First-principles data

compound, system, functional, remark, interatomic distance between bonded C and H atoms [Å], carbon–carbon bond length [Å], height relative to the topmost heavy atom of the surface before adsorption [Å]
dried a-SiO2 slab with a free OH coverage of 1.4 nm⁻² and strained Si exposed at the surface, "C atom (in C4H10Al; bonded to 3 H and C; one of 2 alike) of reacted AlEt3 (split into C4H10Al (on O) and C2H5 (on Si)), 0.69 nm⁻² coverage", r2SCAN+rVV10, "one small patch, and a learned potential made the glass; the surface is metastable, as it has a lower form; other products may be lower", 1.09, 1.54, 1.7